When KInO$_{2}$ (P6$_{3}$/mmc) is calculated with DFT-LDA, the effective mass of electrons is 0.31 mₑ.

When Rb$_{2}$MnBr$_{2}$Cl$_{2}$ (I4/mmm) (m/n superlattice, m = 1, n = 1) is calculated with DD-r2SCANH (remark: not the ground state), the magnetic moment is 0.71 Bohr magnetons per atom.

We ran r²SCAN on NbMoNi6 (P-3m1) (2 + 2 superlattice) and found that its density of states within about 0.4 eV of the Fermi energy is 0.752 states/eV per atom.

When LaCuAuGaGe (Imm2) (m/n superlattice, m = 1, n = 1) is calculated with r²SCAN, the mean Ga–neighbor distance (5 nearest neighbors) is 2.536 Å.

When Ga2Se2Te (I41md) is calculated with BEEF-vdW, the orientationally averaged effective hole mass (harmonic average) is 0.461 mₑ and the median energy of optical transitions is 4.674 eV.

When MgZrNi$_{4}$ (F-43m) is calculated with r²SCAN, the bulk modulus B$_{0}$ is 166 GPa.

When CdHgSe$_{2}$ (P4/mmm) (m/n superlattice, m = 1, n = 1) is calculated with DFT-LDA, the volume per atom is 21.9 Å3/atom.

When Ba₃STeSe (P2/c) (superlattice period 2 + 2) is calculated with WC (remark: doubtful), the effective mass of electrons is 0.35 mₑ.

When Ba$_{2}$Zn$_{4}$Si$_{3}$Ge (Amm2) is calculated with MACE-MPA-0 (machine-learned potential), the arithmetic mean of the Voigt and Reuss shear moduli is 34.07 GPa, the VRH Young's modulus is 84.96 GPa, the highest zone-center phonon frequency of the computed cell is 309.8 cm-1, the VRH Poisson's ratio is 0.247, the longitudinal sound speed in the polycrystalline material is 4.350 km/s and the isotropic aggregate V$_{S}$ is 2.522 km/s.

When ZrCrV$_{4}$C$_{2}$ (Amm2) (m/n superlattice, m = 1, n = 1) is calculated with revTPSS (remark: doubtful: it includes the strain energy of another functional's geometry), the E$_{f}$ is -0.28 eV per atom.

When BaSrNi$_{2}$Zn$_{2}$Si$_{2}$Ge$_{2}$ (C222) (m/n superlattice, m = 1, n = 1) is calculated with r²SCAN, the ρ is 5.856 g/cc, the average nearest-neighbor distance is 2.587 Å, the lattice constant a is 5.781 Å, the b-axis lattice constant is 10.66 Å, the c lattice constant is 6.206 Å and the mean Ge–neighbor distance (5 nearest neighbors) is 2.667 Å.

When CdHgRu$_{4}$P$_{2}$ (C2/m) (m/n superlattice, m = 2, n = 2) is calculated with BEEF-vdW, the density of states within about 0.4 eV of the Fermi energy is 0.689 states/eV per atom.